DFT results

r2SCAN+rVV10 gives Cd$_{4}$BeTe$_{5}$ (I$\bar{4}$, #82) a net magnetization of 0.00 μB per atom.
r2SCAN gives Cu$_{2}$ScO$_{4}$ (C2/c, #15) a net magnetization of 0.00 μB per atom.
r2SCAN predicts that La$_{7}$PdNb$_{24}$O$_{72}$ (P1, #1) (remark: the magnetic order is undecided) has a net magnetization of 0.01 μB per atom.
r2SCAN gives YMoN$_{2}$ (P2/c, #13) a net magnetization of 0.00 μB per atom.
r2SCAN+rVV10 predicts that NH$_{4}$PbCl$_{3}$ (Pnma, #62) has a net magnetization of 0.00 μB per atom.
r2SCAN gives ScAl$_{2}$CON (R$\bar{3}$m, #166) a net magnetization of 0.00 μB per atom.
r2SCAN+rVV10 predicts that BaPt (P6$_{3}$/mmc, #194) has a net magnetization of 0.00 μB per atom.
r2SCANh gives PbBi$_{4}$Si$_{5}$O$_{18}$ (Pm, #6) a net magnetization of 0.00 μB per atom.
r2SCAN predicts that Nd$_{5}$AgTe$_{4}$ (Immm, #71) (remark: 4f moments left out) has a net magnetization of 0.00 μB per atom.
r2SCAN predicts that LuTaGe (P4/nmm) has a net magnetization of 0.20 μB per atom.
r2SCAN+rVV10 predicts that AgMg2InS4 (Cmmm) has a net magnetization of 0.00 μB per atom.
r2SCAN+rVV10 gives Hg$_{2}$CdSe$_{2}$S (P3m1, #156) a net magnetization of 0.00 μB per atom.
vdW-DF-cx predicts that 1T-TaSe2 (P-3m1) has a net magnetization of 0.00 μB per atom.
r2SCAN predicts that Hf$_{4}$Mn$_{2}$In$_{5}$ (P2/m, #10) has a net magnetization of 0.41 μB per atom.
r2SCAN predicts that Y$_{3}$GaN$_{2}$ (P6$_{3}$/mmc, #194) has a net magnetization of 0.00 μB per atom.
r2SCAN gives Li$_{6}$Mn$_{2}$O$_{7}$ (P$\bar{1}$, #2) a net magnetization of 0.00 μB per atom.
r2SCAN+rVV10 predicts that In(IO3)2(OH)·H2O (P-1) has a net magnetization of 0.00 μB per atom.
r2SCAN predicts that HoRh$_{3}$B$_{2}$ (P6/mmm, #191) (remark: 4f moments left out) has a net magnetization of 0.00 μB per atom.
PBEsol gives ScPt$_{2}$In$_{2}$ (P$\bar{3}$m1, #164) a net magnetization of 0.00 μB per atom.
r2SCAN gives NaCu2Ga (R-3m) a net magnetization of 0.00 μB per atom.
r2SCAN+rVV10 predicts that KPt$_{2}$S$_{3}$ (P$\bar{3}$m1, #164) has a net magnetization of 0.00 μB per atom.
r2SCAN gives RbLaSiS$_{4}$ (Pnma, #62) a net magnetization of 0.00 μB per atom.
r2SCAN+U predicts that SrV8O18 (P2/c) (remark: the magnetic order is undecided) has a net magnetization of 0.00 μB per atom.
r2SCAN gives K2MoO4 (C2/m) a net magnetization of 0.00 μB per atom.
r2SCAN predicts that K$_{2}$Ta$_{4}$O$_{11}$ (R$\bar{3}$c, #167) has a net magnetization of 0.00 μB per atom.
r2SCAN predicts that NbVP (Pnma) has a net magnetization of 0.00 μB per atom.
r2SCAN+rVV10 predicts that ordered Ba$_{0.5}$Ca$_{0.5}$CO$_{3}$ (P321, #150) has a net magnetization of 0.00 μB per atom.
r2SCAN predicts that MnCu4Sn (F-43m) has a net magnetization of 0.00 μB per atom.
r2SCAN predicts that Ca$_{3}$Ga$_{2}$Si$_{3}$O$_{12}$ garnet has a net magnetization of 0.00 μB per atom.
r2SCAN gives zinc oxysulfate (Zn$_{3}$O(SO$_{4}$)$_{2}$) (P2$_{1}$/m, #11) a net magnetization of 0.00 μB per atom.
r2SCAN gives Ag$_{2}$NiF$_{4}$ (P2$_{1}$/c, #14) a net magnetization of 0.00 μB per atom.
r2SCAN+rVV10 predicts that Y7CuI12 (R-3) (remark: the magnetic order is undecided) has a net magnetization of 0.02 μB per atom.